At the r2SCAN ΔSCF on r2SCAN+rVV10 geometries level, a surface Zr atom (bonded to 6 O, and to O of the adsorbate; 1.5 Å below the adsorbate-free surface's top heavy atom) beside the adsorbed product of the step O-Zr(NEtMe)3* + H2O → O-Zr(NEtMe)2(OH)* + HNEtMe (earlier: Zr(NEtMe)4 binds at O-H and loses NEtMe as HNEtMe) on hydroxylated monoclinic ZrO2(-111), with 4.5 bridging OH per nm² (coverage 0.75 per nm²) (remark: its lab check passed, but had no case like this; the product may have lower forms; less sure for a transition metal in a compound) shows a Zr 3d5/2 core-level shift with respect to the substrate line of 0.00 eV, an initial-state contribution to the Zr 3d5/2 core-level shift relative to the substrate peak of -0.09 eV and a final-state (screening) contribution to the Zr 3d5/2 binding energy shift from the substrate line of 0.09 eV.
According to PBEsol ΔSCF on r2SCAN+rVV10 geometries, a Zr atom (in C11H24N3Zr; bonded to 3 N and 5 C, and to O of the surface) of reacted ZrCp(NMe2)3 (turned into C11H24N3Zr (with H from the slab, on O)) on amorphous SiO₂ with 4.1 OH groups/nm² (coverage 0.69 × 10¹⁴ cm⁻²) (remark: not checked against measurements; one small patch, and a learned potential made the glass; the surface is metastable, as it has a lower form; other products may be lower; less sure for a transition metal in a compound) has a core-level Zr 3d5/2 binding-energy shift (relative to Zr bonded to 3 N and 5 C in gaseous ZrCp(NMe2)3) of 0.44 eV.